Simulation summary

r2SCAN meta-GGA predicts that lacunar spinel AlV₄S₈ (F-43m, No. 216) has a spin moment of V of 1.15 μB.
r2SCAN0 predicts that VAu2 (Cmcm) has a spin moment of V of 2.51 μB.
revTPSS gives MoPt2-type VPt₂ a spin moment of V of 0.00 μB.
DFT-LDA predicts that Rh2VSn (I4/mmm) has a spin moment of V of 0.92 μB.